We ran DD-PBE0 on HSE06 geometries on substitutional Mg on the Zr site complexed with substitutional N on the O site (MgZr–NO) in monoclinic ZrO₂ (#14) (charge +2, spin 1/2, on the O site with 3 Zr at a mean 2.09 Å, about C1 symmetry, nucleus: Zr with 7 O at 2.09 to 2.28 Å, 3.31 Å from the atom with the most spin) (remark: the isotropic part lacks core polarization) and found that its axial ⁹¹Zr hyperfine coupling b (A∥ = a + 2b) is -2.86 MHz. When the reaction Sc(Me-amd)Cp2(g) + SiH3CH3(g) → ScSi(s) + 5/2 CpH(g) + 3/2 HCN(g) + 9/4 H2(g) + 1/4 N2(g) + CH4(g) (Me-amd: N,N'-dimethylacetamidinate) is calculated with CCSD(T) with measured sublimation enthalpies and rev-vdW-DF2's formation energy of the solid, the reaction enthalpy at 298 K is 4.96 eV. When the reaction Si2H5* → SiH2* + SiH3* (decomposition of an adsorbed fragment; the group's SiH3 moves to a surface Ge atom that is bonded to its site, and its Si atom bonds to a surface Ge atom that is bonded to its site) at neighbouring atoms of two dimers in one row (Ge-Si2H5 and Ge-H) on Ge(001)-(2×1), bare except at the reaction site (2.56 nm² simulation cell) is calculated with HSE06-D3(BJ)//r2SCAN+rVV10 (remark: not checked against measurements), the reaction energy (to the product, at the best site found) is -0.25 eV. We ran a mean-field microkinetic model on RPBE//rev-vdW-DF2 (worse than guessing on published processes) on thermal ALD of ZrSi2 on Si-terminated ZrSi2(021) (axes c < a < b) from Zr(N(CH3)2)3Cp, then SiH4, then H2 (doses: 10 Pa for 2 s then 100 Pa for 10 s then 100 Pa for 10 s, with 5 s purges) (remark: this model missed its lab check; the model has no sink for the precursor's carbon, so any that stays limits growth; no growth of ZrSi2; that may be false, as this functional puts deposition too far uphill) and found that its net Si growth per cycle (100 °C) is 0.00 atoms/nm², its net Zr growth per cycle (100 °C) is 0.00 atoms/nm², its net Si growth per cycle (200 °C) is 0.00 atoms/nm², its net Zr growth per cycle (200 °C) is 0.00 atoms/nm², its net Si growth per cycle (300 °C) is 0.0059 atoms/nm² and its net Zr growth per cycle (300 °C) is 0.00 atoms/nm². When one impact of a neutral 50 eV Ar atom on reconstructed, unterminated β-Si₃N₄(0001) slab (polar angle 30° from the surface normal, flight line 0.99 Å from N 1.7 Å down from the top and 1.98 Å from Si 1.9 Å down from the top, slab temperature 0 K, depth = distance below the highest host atom, negative if above) is calculated with r2SCAN molecular dynamics (remark: one trajectory, not a mean), the depth of the projectile (at 0.8 fs) is -2.12 Å, the depth of the projectile (at 5 fs) is -1.56 Å, the depth of the projectile (at 9.2 fs) is -1.00 Å, the depth of the projectile (at 13.4 fs) is -0.44 Å, the depth of the projectile (at 17.6 fs) is 0.10 Å and the depth of the projectile (at 23.1 fs) is 0.67 Å. When substitutional Au on the Ge site (AuGe) in orthorhombic GeSe is calculated with DD-RSH-CAM (remark: spin-orbit coupling matters here, and is left out; may be too deep; less sure for a partly filled d or f shell; this method missed its lab check), the transition level above valence band (0/-1) is 0.15 eV and the transition level below conduction band (0/-1) is 1.16 eV. When the decomposition of surface-bound CH₃CH(CH₃)OH to surface-bound CH₃CH(CH₃)O and H on Mo(110) with 10.7 coadsorbed O atoms per nm² (periodic surface cell of 1.12 square nanometres) is calculated with harmonic transition-state theory on optB88-vdW//rev-vdW-DF2 (remark: the same calculation in rev-vdW-DF2 missed its lab check on clean surfaces' barriers; the layer has a lower arrangement that the search missed; may be too fast, as any rise to the separated fragments isn't counted), the log10 of the forward rate constant in s⁻¹ (200 °C) is 6.6, the log10 of the forward rate constant in s⁻¹ (300 °C) is 7.7 and the log10 of the forward rate constant in s⁻¹ (400 °C) is 8.5. We ran r2SCAN on HSE06 geometries on substitutional Al on the Ti site complexed with an interstitial H atom (Al_Ti–Hᵢ) in rutile TiO₂ (#136) (charge -1, spin 1/2, about C1 symmetry, nucleus: Ti with 6 O at 1.87 to 2.05 Å, 2.89 Å from the atom with the most spin) (remark: hardly checked against measurements for such a metal; the orbital term is left out, and may be large; in a test radical the isotropic part was over 25% off the all-electron value) and found that its axial ⁴⁷Ti hyperfine coupling b (A∥ = a + 2b) is -1.35 MHz. When substitutional N on the O site complexed with substitutional Si on the Y site (NO–SiY) in cubic Y₂O₃ (#206) (minimum-energy configuration at every charge state) is calculated with DD-r2SCAN (remark: not checked against measurements), the relaxation volume (charge +1, Fermi level at the valence band top) is -10.9 Å³ and the relaxation volume (charge +1, Fermi level at the conduction band bottom) is -6.2 Å³. We ran r²SCAN on the recoil ejection of Si(OH)2 from the surface of Si₀.₅Ge₀.₅(100) (2×1), H-capped on every dimer atom, with 13.1 nm⁻² of extra O added (surface-normal impulse toward the vacuum on all of Si(OH)₂, linked to the slab by 2 Si–O bonds, its Si located 1.80 Å below the uppermost atom, 1.22 nm² cell at 0 K) (remark: on a coarse k-mesh that may miss the band edges) and found that its calculated band gap of the slab (before the kick) is 1.45 eV. We ran r²SCAN on C on O's site next to interstitial H in HfZrO4 (Pc) (on the O site with 2 Hf + 2 Zr neighbours at a mean 2.19 Å, net spin 1 μB at charge -2 and 0 μB at charge -3, in a metastable form at charge -2) (remark: one charge is never the lowest (negative U); such barriers missed their lab check, and real ones can be far lower) and found that its classical capture barrier from the configuration-coordinate curves (electron capture at charge -2) is 0.47 eV and its Marcus capture barrier (electron capture at charge -2) is 0.48 eV. When the reaction Ru(CO)4* → Ru(CO)3* + CO* on Ru/Si-terminated CsCl-type RuSi(110) precovered with 16.5 Ru per nm² (periodic surface cell of 0.97 square nanometres) is calculated with r2SCAN+rVV10//rev-vdW-DF2 (remark: the same calculation in rev-vdW-DF2 missed its lab check on clean surfaces' barriers; the program warned about an electronic state; the clean surface's value is doubtful), the energy of the transition state less that on the clean surface, both relative to the gas is -2.98 eV. We ran r²SCAN on an O atom (bonded to 1 Ga and 2 Zn; 3.19 Å from the defect) at an O vacancy (charge 0; the missing O was bonded to 2 In and 2 Zn; nearest metals In at 1.5 Å, Zn at 1.8 Å, Zn at 2.2 Å, Ga at 3.0 Å and In at 3.1 Å) in a-In–Ga–Zn–O with cation ratio In:Ga:Zn = 1:1:4 (remark: such values missed their lab check; a learned potential made the glass) and found that its quadrupole coupling C_Q of ¹⁷O is 4.02 MHz and its field-gradient asymmetry η is 0.32. We ran PBEsol on r2SCAN+rVV10 geometries on Y impurity replacing Hf at the 180° DW on (010) in the polar o-phase (Pca2_1) of HfO₂ (in-register polar layers, tetragonal pattern unchanged, biaxial strain +1% normal to the polar axis, defect charge -1, non-polar parent-cell position (0, 0, 0), 1 defect/53 Å² of wall, oxygen not leaving its cation tetrahedron as the wall moves) (remark: not checked against measurements) and found that its barrier for the same area of wall without the defect is 0.288 eV. We ran detailed balance with unit sticking on r2SCAN+rVV10//rev-vdW-DF2 on adsorbed CH₃CH₂CH₃ on θ-CuAl₂(101) with mixed Al/Cu termination (remark: the same calculation in rev-vdW-DF2 missed its lab check on binding energies) and found that its log10 of the desorption rate constant in s⁻¹ (200 °C) is 12.4, its log10 of the desorption rate constant in s⁻¹ (300 °C) is 12.7 and its log10 of the desorption rate constant in s⁻¹ (400 °C) is 12.9. We ran ωB97M-V/SMD//B3LYP-D4 on the Ge-Ge bond oxidation of GeH(OH)₂-GeH₃ (germanium cluster model) by H₂O₂ with HCl in aqueous solution (microsolvated by 3 additional waters, 1 M etchant with its components preassociated, oxidation via a stepwise route) (remark: this method missed its lab check; probably too high, as this functional overestimates saddles with a long O-O bond) and found that its electronic energy of the second transition state relative to the separated reactants (Ge-O forms, Ge-Ge breaks, O-O breaks and H transfer) is 86.5 kJ/mol. When vacancy-mediated migration of Ti in NiSi₂ (#225) (Ni-site substitutional–vacancy pair, vacancy also on the Ni site) is calculated with r²SCAN (remark: not checked against measurements; an upper bound; activation energies built on it missed their lab check), the migration barrier (in all three dimensions) is 2.20 eV and the top of the highest hop in which the guest moves (above the lowest guest-vacancy pair) is 2.02 eV. We ran r2SCAN+rVV10//rev-vdW-DF2 on the reaction SiH3Cl* → SiH3* + Cl* on Ni-terminated δ-Ni2Si(100) (axes b < a < c) precovered with 13.4 Si per nm² (1.05 nm² cell) (remark: not checked against measurements; the surface itself rearranges) and found that its reaction energy (each species adsorbed separately) is -1.87 eV. We ran r²SCAN on the V_Al–I complex in IrAl (#221) (I with 8 Ir and 6 Al neighbors) (remark: not checked against measurements; the real crystal is probably full of vacancies, unlike this ideal one; the small cell strains the interstitial, raising its energy) and found that its binding energy of interstitial I to the vacancy (positive if they attract, without zero-point energy) is 7.08 eV and its binding energy of interstitial I to the vacancy (positive if they attract, with zero-point energy) is 7.09 eV. When the reaction AlH2(Cp)* → AlH(Cp)* + H* on Al-terminated Ni2Al3(10-11) is calculated with harmonic transition-state theory on optB88-vdW//rev-vdW-DF2 (remark: the same calculation in rev-vdW-DF2 missed its lab check on barriers; an adsorbate's ring lies on the surface, and has nearly left its metal), the log10 of the forward rate constant in s⁻¹ (200 °C) is 9.3, the log10 of the forward rate constant in s⁻¹ (300 °C) is 10.4 and the log10 of the forward rate constant in s⁻¹ (400 °C) is 11.2. When a surface Ta atom (bonded to 5 N, and to F of the adsorbate; 0.6 Å below the adsorbate-free surface's top heavy atom; one of 3 alike) beside intact adsorbed WF6 on bare cubic TaN(100), distorted (coverage 0.65 per nm²) is calculated with RPBE ΔSCF on r2SCAN+rVV10 geometries (remark: its lab check passed, but had no case like this; the thin slab distorts; the surface is metastable, as it has a lower form; a lower magnetic state wasn't used; the slab is probably too thin, so it may be 0.4 eV off; its calibration, in a metal, may not carry over; a bond of the surface opens), the core-level Ta 4f7/2 binding energy (from the Fermi level, calibrated to one measured line) is 23.97 eV. We ran r2SCAN on PBEsol geometries on palladium atoms randomly occupying cobalt lattice sites in CoSi₂ (#225) (concentration 9% on the cobalt sublattice, 2.9 per 100 sites overall) and found that its density of states at the Fermi level is 0.28 states/(eV atom). We ran r²SCAN on an O atom (neighbours Ga at 1.82 Å (which has 4 O), Ga at 1.88 Å (4 O), Zn at 1.96 Å (3 O); 2.97 Å from the defect) at an O vacancy (charge 0; the missing O was bonded to 1 In and 2 Zn; nearest metals Zn at 1.8 Å, In at 1.8 Å, Zn at 1.8 Å, In at 3.4 Å and In at 3.4 Å) in a-In–Ga–Zn–O with cation ratio In:Ga:Zn = 1:3:2 (remark: such values missed their lab check; a learned potential made the glass) and found that its quadrupole coupling C_Q of ¹⁷O is 6.13 MHz and its field-gradient asymmetry η is 0.34. We ran RPBE//rev-vdW-DF2 on the CCHC(O)O* fragmentation step giving CHC* + CO₂* on an Pt(111) slab (remark: not checked against measurements) and found that its reaction energy (each species adsorbed separately) is -0.09 eV.